Simulation summary

Task: estimate the HSE06 on r2SCAN geometries result for a Ga atom (bonded to 4 O and 1 H; to 4 O without the defect; 2.16 Å from the defect) at interstitial H (charge -1; as H on metal; nearest metals Ga at 1.8 Å, In at 1.9 Å, Ga at 2.2 Å, Ga at 3.2 Å and Ga at 3.3 Å) in amorphous oxide with a metal composition of In:Ga:Zn = 1:4:1 (remark: such values missed their lab check; a learned potential made the glass; usually not the lowest form at this charge; includes a lasting rearrangement of the glass).
Answer: ⁷¹Ga NMR quadrupolar coupling parameter C_Q -11.4 MHz

Task: estimate the HSE06 ΔSCF on HSE06+D3(BJ) geometries result for an O atom (bonded to 3 Hf at 1.98 to 2.20 Å; 2.4 Å from the defect's centre; 2.6 Å into the amorphous HfO2 from the interface) at an O dangling bond (backed by three Hf) (charge -1; 1.6 Å into the amorphous HfO2 from the interface) in a stack of amorphous HfO2 film on a monolayer of WS2 (remark: atoms' shifts narrowly missed their lab check; one small model of the interface).
Answer: O 1s BE shift vs. the same atom without the defect -0.22 eV

Q: What does DFT (r2SCAN) give for the Va_S defect in molybdenite (MoS2) [P63/mmc] (spin magnetic moments of 0 and 1 μB in charge states 0 and -1, respectively) (remark: may be a broken-symmetry spin state; from an extrapolated curve; such barriers missed their lab check, and real ones can be far lower)?
A: The electron capture barrier Eb (classical, CCD, initial charge state q = 0) is 0.26 eV.

Q: What does r2SCAN+rVV10 give for a Ru atom (in C5H5Ru; bonded to 5 C, and to 3 Rh of the surface) of reacted RuCp2 (split into C5H5Ru (on Rh) and C5H5 (on Rh)) on clean (111) surface of rhodium (adsorbed at an areal density of 1.01/nm²) (remark: other products may be lower)?
A: The shortest Ru–C bond length is 2.23 Å, the distance from Ru to its farthest bonded C neighbor is 2.24 Å, the shortest adsorbate–surface Ru–Rh distance is 2.43 Å, the d_max(Ru–Rh) to the surface is 2.45 Å and the height relative to the topmost heavy atom of the surface before adsorption is 1.8 Å.

Task: estimate the ωB97M-V/SMD//B3LYP-D4 with no outer waters result for the [Y(C3H3O4)(H2O)7]²⁺ complex in water (square antiprismatic, singlet, ligand bound by 1 carboxyl O, protonated at carboxyl O; ligand, in any protonation state: malonate).
Answer: Wiberg bond order between yttrium and the coordinated carboxyl oxygen 0.41, lowest Y–OH2 Wiberg bond index 0.30 and max. WBI(Y–OH2) 0.33

Q: What does RPBE on r2SCAN+rVV10 geometries give for an orthorhombic (Pca2_1) HfO2(111) ferroelectric capacitor with Ru(0001) electrodes at zero bias (6 cation planes thick, hcp Ru strained to fit the film, abrupt single-domain model, polarization counted from cubic fluorite, with 1 O added for each outermost cation at its top interface, polarized away from the top interface) (remark: not checked against measurements; includes any change in the interface's reconstruction)?
A: The uncorrected change in energy on oxygen uptake by the stoichiometric interface, with O2 at 0 K as reference is -1.80 eV per O added.

Q: What does DFT (r2SCAN) give for the N_O-Zn_In complex in bixbyite In2O3 [Ia-3] (charge +3, C1 symmetry, local vibrational mode: the 3rd highest of 3)?
A: The squared amplitude of the normalised mass-weighted eigenvector on one O atom at a distance of 1.35 Å from the defect N is 0.40, the squared amplitude of the normalised mass-weighted eigenvector on one O atom at a distance of 1.34 Å from the defect N is 0.37 and the fractional contribution of the defect's nitrogen atom to the kinetic energy of the mode is 0.19.

Task: estimate the RPBE//r2SCAN+rVV10 result for the reaction HF(g) → F(surface) + 1/2 H2(g) on F-covered Ir(100) at a coverage of 13.6 F atoms/nm², starting from the clean surface (1.18 nm² surface cell) (remark: r2SCAN+rVV10 missed its lab check).
Answer: mean energy change of the reaction on going from zero to this coverage 0.52 eV

Task: estimate the PBEsol ΔSCF on HSE06 geometries result for an O atom (bonded to 3 Hf at 2.01 to 2.21 Å; 2.9 Å from the defect's centre; 2.9 Å into the amorphous HfO2 from the SiO2/HfO2 interface nearest the channel's upper face) at an O vacancy (charge 0; 3.5 Å into the amorphous HfO2 from the SiO2/HfO2 interface nearest the channel's upper face) in a stack of HfO2 on SiO2/Si(110) (remark: atoms' shifts narrowly missed their lab check; one small model of the interface).
Answer: ΔEB^final(O 1s), screening term only, vs. the same atom without the defect -0.11 eV

Task: estimate the PBE0-D3(BJ)//ωB97X-D3(BJ) result for the gas-phase reaction Nb(CH3O)Cl4 + CH3OH → Nb(CH3O)2Cl3 + HCl (remark: the same calculation in ωB97M-V missed its lab check on transition metals' reaction enthalpies).
Answer: enthalpy of reaction at 298 K -24.5 kJ mol⁻¹

Task: estimate the r2SCAN+rVV10 result for a substrate-free film of 6 cation layers cut parallel to (0001) from a wurtzite-type GaN crystal (P63mc) (2×2 cell, adsorbates: OH⁻ (positive face) and H⁺ (negative face), coverage 4 per 35 Å² on each face) (remark: not checked against measurements; the relaxation didn't fully converge).
Answer: layer-averaged bond length for cation layer 1 (layer 1 at the positive polar face) 2.063 Å, layer-averaged bond length for cation layer 2 (layer 1 at the positive polar face) 1.921 Å, layer-averaged bond length for cation layer 3 (layer 1 at the positive polar face) 1.950 Å, layer-averaged bond length for cation layer 4 (layer 1 at the positive polar face) 1.950 Å, layer-averaged bond length for cation layer 5 (layer 1 at the positive polar face) 1.952 Å and layer-averaged bond length for cation layer 6 (layer 1 at the positive polar face) 1.939 Å

Q: What does r2SCAN ΔSCF give for an O atom (neighbours Zn at 2.00 Å (which has 5 O), Zn at 2.01 Å (4 O), In at 2.03 Å (4 O), Zn at 2.08 Å (4 O)) in amorphous In-Zn-O with In:Zn = 1:5 (defect-free, melt-quenched sample 6) (remark: not checked against measurements; a learned potential made the glass)?
A: The ΔEB(O 1s) with respect to the pristine-film O average is 0.09 eV.

Task: estimate the r2SCAN+rVV10 result for polar orthorhombic (Pca21) ZrO2 with Ga on 9.38% of the cation sites and V on 9.38% of the cation sites (stress-free, one quasi-random Zr26Ga3V3O64 cell, uniform polarization reversal through the tetragonal structure) (remark: not checked against measurements; the polar phase is strongly distorted; the tetragonal structure is distorted; the reversed state isn't stable).
Answer: barrier for reaching the tetragonal structure 7.7 meV per formula unit

Task: estimate the DFT (r2SCAN) result for an O atom (bonded to 3 In and 1 Ga; 3.97 Å from the defect) at an O vacancy (charge 0; the missing O was bonded to 1 In and 2 Ga; nearest metals In at 1.7 Å, Ga at 1.8 Å, Ga at 2.6 Å, Ga at 3.1 Å and In at 3.8 Å) in amorphous In-Ga-Zn oxide (In:Ga:Zn = 3:2:1) (remark: such values missed their lab check; a learned potential made the glass).
Answer: oxygen-17 quadrupolar coupling C_Q -2.01 MHz and quadrupole asymmetry parameter η 0.40

Q: What does DFT (r2SCAN) give for the Mg_Ga-Va_As complex in GaAs (ground-state configuration in each charge state) (remark: the spin is unsure)?
A: The trace of the relaxation volume tensor for q = -2, EF at the VBM is -19.9 Å^3, the trace of the relaxation volume tensor for q = -2, EF at the CBM is -55.3 Å^3, the min. slope of formation energy vs. (001) biaxial tensile strain across orientational variants of the defect, q = -2, EF = VBM is 38 meV/%, the (dE_f/dε_∥)_max over orientations, (001) biaxial strain, tension positive, q = -2, EF = E_VBM is 232 meV/%, the lowest slope of formation energy vs. tensile strain among defect orientations, uniaxial stress along [110], charge -2, Fermi level at the valence band maximum is -13 meV/% and the max. dE_f/dε over orientations (uniaxial stress ∥ [110], tensile ε > 0, q = -2, EF = E_VBM) is 136 meV/%.

Task: estimate the RPBE on rescaled r2SCAN geometries result for an additional Cl atom in a-Ta75Si25 (in one cell, at the highest saddle of the easiest endless path, with nearby atoms Ta 2.33, Ta 2.34, Ta 2.40, Ta 2.41, Ta 2.95 Å away, without zero-point energy) (remark: not checked against measurements; a most stable site has a host atom moved to another place, and a lower one may have been missed; for H in metallic glasses such barriers are mostly above the measured ones; a learned potential made the glass).
Answer: diffusion activation energy ED 2.07 eV

Q: What does DFT (r2SCAN) give for an O atom (neighbours Zn at 1.92 Å (which has 4 O), Zn at 1.92 Å (3 O), Zn at 1.99 Å (4 O), Zn at 2.08 Å (4 O)) in amorphous Ga-Zn-O with Ga:Zn = 1:5 (defect-free, melt-quenched sample 5) (remark: not checked against measurements; a learned potential made the glass)?
A: The O 1s XPS binding energy shift (initial-state approximation) referenced to the mean of all O sites in the defect-free film is -0.45 eV.

Q: What does r2SCAN+rVV10 give for the etch step (*N)SiF3 + HCl(g) → *NH + SiClF3(g) (HCl breaking the last Si-N back bond; once the site has reacted with 2 HF) on β-Si3N4(0001) with 6.0 OH and 6.0 NH per nm² (1.50 nm² cell) (remark: not checked against measurements; a proton is already shared or passed in the adsorbed state; other bonds change too; the reference surface relaxed to a lower form; the surface is metastable, as it has a lower form)?
A: The ΔE_ads prior to reaction (< 0 when bound) is -0.95 eV.

Task: estimate the ωB97M-V/C-PCM//B3LYP-D4 result for the transformation of Zr(OH)3(OZrF2(OH)) into ZrF3(OH) and Zr(OH)4 by reaction with HF under aqueous conditions (1 M undissociated species in pure water, implicit solvent only) (remark: checked against only a few measurements).
Answer: reaction free energy at 25 °C -42.5 kJ mol⁻¹

Q: What does DFT (LDA) give for Ruddlesden-Popper Sr5Ti4O13 with 1 Sr replaced by La and 1 Ti replaced by Al per 2 formula units (lowest-energy arrangement found, stress-free, space group C2, axes of the ideal Ruddlesden-Popper cell with a ≤ b, single domain at 0 K, clamped strain) (remark: the same calculation in r2SCAN+rVV10 missed its lab check; a very soft mode makes the permittivity uncertain along one axis; functionals disagree on whether it's polar; the cell is polar, so this may be a frozen ferroelectric's response; its symmetry isn't settled)?
A: The Tr(ε_static)/3 is 100, the static relative permittivity along the a axis is 163, the static εr along b is 104 and the static k value in the c direction is 33.2.

Task: estimate the ωB97M-V/SMD//B3LYP-D4 result for the intermediate for aqueous cleavage of the Si-N bond in the Si(OH)3-N(CH3)SiH3 cluster model of SiCN by HF in the presence of H3O⁺ (3 further explicit waters, etchant at 1 mol/L, its parts already together, associative path; at this point: adduct).
Answer: Si–N(leaving group) Wiberg bond index 0.41, intrinsic atomic orbital partial charge on the central silicon atom 1.90 e, IAO partial charge of the leaving nitrogen atom -0.78 e and Wiberg bond order (WBO) of the new silicon–fluorine bond 0.52

Q: What does r2SCAN+rVV10//rev-vdW-DF2 give for the reaction Ru(acac)2(CO)2* → Ru(CH3C(O)CC(CH3)O)(acac)(CO)2* + H* on Al-terminated RuAl(100) precovered with 22.3 Ru per nm² (1.61 nm² cell, acac: acetylacetonate) (remark: the same calculation in rev-vdW-DF2 missed its lab check on clean surfaces' barriers; may include the slab's own magnetism; the program warned about an electronic state; the search may have missed a lower arrangement of the layer)?
A: The activation energy (Ea) relative to the adsorbed reactant state is 0.88 eV.

Task: estimate the LAK on r2SCAN geometries result for an In atom (bonded to 4 O; to 5 O without the defect; 2.68 Å from the defect) at an O vacancy (charge +2; the missing O was bonded to 2 In and 1 Ga; nearest metals In at 2.1 Å, In at 2.7 Å, Ga at 3.0 Å, Ga at 3.0 Å and Ga at 3.2 Å) in amorphous In-Ga-O with In:Ga = 1:1 (remark: such values missed their lab check, which had only other elements; a learned potential made the glass; includes a lasting rearrangement of the glass).
Answer: ¹¹⁵In NQCC (C_Q) -244 MHz

Task: estimate the PBEsol ΔSCF on r2SCAN+rVV10 geometries result for a surface O atom (bonded to H and Zr; accepting an H bond from S; 0.4 Å above the adsorbate-free surface's top heavy atom) beside intact adsorbed BuSH on hydroxylated monoclinic ZrO2 (-111) facet with 4.5 μ-OH groups per nm² (adsorbed at an areal density of 0.75/nm²) (remark: its lab check passed, but had no case like this; at best metastable, as a reacted form is lower; a bond of the surface opens).
Answer: O 1s core-level binding energy (CLBE, from the surface's pre-adsorption vacuum level, aligned to one measured peak) 535.70 eV and EB(O 1s) − EB(substrate O 1s) 0.87 eV

Q: What does HSE06 on r2SCAN geometries give for an O atom (bonded to 1 Ga and 3 Zn; 2.70 Å from the defect) at interstitial H (charge -1; as H on metal; nearest metals Zn at 1.6 Å, Zn at 2.0 Å, Zn at 2.7 Å, Zn at 2.9 Å and Zn at 3.0 Å) in amorphous Ga-Zn oxide (Ga:Zn = 1:2) (remark: such values missed their lab check; a learned potential made the glass; usually not the lowest form at this charge; includes a lasting rearrangement of the glass)?
A: The oxygen-17 quadrupolar coupling C_Q is -3.34 MHz.

Task: estimate the rev-vdW-DF2 result for IrF6 adsorbed on Al/Ir-terminated IrAl(110) precovered with 6.8 CH3 per nm² (1.02 nm² cell) (remark: an adsorbed state may be short-lived).
Answer: sum of net atomic Bader charges over the adsorbate -2.31 e, work-function difference between the surface with and without the adsorbate 1.59 eV and wavenumber of the stiffest harmonic adsorbate mode 617 cm⁻¹

Q: What does rev-vdW-DF2 give for cyclo[C(CH3)CH2CH2CH2CH] adsorbed on Al-terminated D023-ZrAl3(110)?
A: The adsorption-induced change in zero-point energy is -0.01 eV, the sum of net atomic Bader charges over the adsorbate is -1.35 e, the ΔΦ (after minus before adsorption) at one adsorbate per 1.47 nm² is 0.09 eV and the wavenumber of the stiffest harmonic adsorbate mode is 2976 cm⁻¹.

Q: What does DFT-PBEsol give for NbOI2-structured monolayer ZrOF2 (nonpolar reference, fully relaxed) (remark: not checked against measurements; it has no polar well)?
A: The total energy with respect to the polar structure is 0.0 meV per 8-atom cell.

Q: What does DFT (r2SCAN) give for an O atom (bonded to 3 In and 1 Zn; 3.25 Å from the defect) at interstitial H (charge -1; as a hydroxyl; nearest metals In at 2.6 Å, Zn at 2.6 Å, In at 2.6 Å, In at 2.9 Å and Zn at 2.9 Å) in amorphous In-Zn-O with In:Zn = 1:1 (remark: not checked against measurements; a learned potential made the glass; metals trap two of the electrons, and in HSE06 such forms are almost never as stable as charge +1; includes a lasting rearrangement of the glass; without the cell's charged background, about 0.2 eV higher per unit of positive charge; with the core hole its sign may differ)?
A: The O 1s XPS binding energy shift (initial-state approximation) referenced to the mean of all O sites in the defect-free film is -0.22 eV and the initial-state ΔBE(O 1s) vs. the same atom without the defect is 0.05 eV.

Task: estimate the HISS result for the Sc_Hf-Va_O complex in ordered Hf0.5Zr0.5O2 [Pc] (O site, 2 Hf + 1 Zr neighbours at a mean 2.11 Å, net moment 0 μB at charge +1 and 1 μB at charge 0) (remark: such values missed their lab check).
Answer: vertical emission energy for radiative capture of an electron by the defect in charge state +1 0.59 eV and vertical photoionisation energy for electron release from charge state 0 2.99 eV

Task: estimate the DFT (r2SCAN) result for Pd migration by the vacancy mechanism in TiSi2 [Cmcm] (on Si's site, paired with a vacancy of Si, axes a < c < b) (remark: not checked against measurements; activation energies built on it missed their lab check).
Answer: migration barrier within the (010) plane 1.17 eV, upper limit on the migration energy for diffusion in all three dimensions 2.52 eV and highest saddle-point energy for solute jumps, relative to the most stable solute–vacancy pair 1.17 eV

Q: What does ωB97M-V//r2SCAN+rVV10 give for the reaction Mn(THF)2* + 2 Cl* → Mn vacancy + MnCl2(THF)2(g) at a top Mn atom (originally bonded to 5 Cl) on (10-14) facet of MnCl2 (1.58 nm² surface cell) (remark: not checked against measurements; a state may be metastable)?
A: The E_des of the etch product is 2.76 eV.